chalcopyrite silver aluminum telluride; r2SCAN; valence band edge slope dE_v/dT at room temperature with fixed lattice parameters: 0.01 meV/K; fixed-lattice zero-point renormalisation of the valence band edge: 17 meV; phonon-induced shift of the valence band top at room temperature in a fixed cell: 13 meV
Ag2HgGeTeS3 in Cm; r2SCAN; valence band edge slope dE_v/dT at room temperature with fixed lattice parameters: 0.08 meV/K; fixed-lattice zero-point renormalisation of the valence band edge: 30 meV; phonon-induced shift of the valence band top at room temperature in a fixed cell: 42 meV
wurtzite cadmium sulphide in P6$_3$mc; r2SCAN; valence band edge slope dE_v/dT at room temperature with fixed lattice parameters: 0.24 meV/K; fixed-lattice zero-point renormalisation of the valence band edge: 52 meV; phonon-induced shift of the valence band top at room temperature in a fixed cell: 104 meV
Mg2PN3 in Cmc21; r2SCAN; valence band edge slope dE_v/dT at room temperature with fixed lattice parameters: 0.19 meV/K; fixed-lattice zero-point renormalisation of the valence band edge: 208 meV; phonon-induced shift of the valence band top at room temperature in a fixed cell: 239 meV
La$_3$Cu$_3$Sb$_4$ in I$\bar{4}$3d; r2SCAN; valence band edge slope dE_v/dT at room temperature with fixed lattice parameters: 0.12 meV/K; fixed-lattice zero-point renormalisation of the valence band edge: 18 meV; phonon-induced shift of the valence band top at room temperature in a fixed cell: 45 meV
ordered Ga$_{0.5}$Al$_{0.5}$N in P3m1; r2SCAN; valence band edge slope dE_v/dT at room temperature with fixed lattice parameters: 0.18 meV/K; fixed-lattice zero-point renormalisation of the valence band edge: 146 meV; phonon-induced shift of the valence band top at room temperature in a fixed cell: 178 meV
ordered Ga$_{0.25}$Al$_{0.75}$Sb in P$\bar{4}$3m; r2SCAN; valence band edge slope dE_v/dT at room temperature with fixed lattice parameters: 0.16 meV/K; fixed-lattice zero-point renormalisation of the valence band edge: 22 meV; phonon-induced shift of the valence band top at room temperature in a fixed cell: 57 meV
ordered In$_{0.5}$Ga$_{1.5}$O$_3$ in Cm; r2SCAN; CBM shift per unit temperature at room temperature excluding lattice expansion: -0.28 meV/K; conduction band edge shift due to zero-point motion in a fixed cell: -130 meV; CBM renormalization at room temperature without thermal expansion: -180 meV